Calculated properties

[DFT-PBE] tetragonal SnHfSi₂O₈ (space group I-4m2, No. 119): m_e* = 0.43 m₀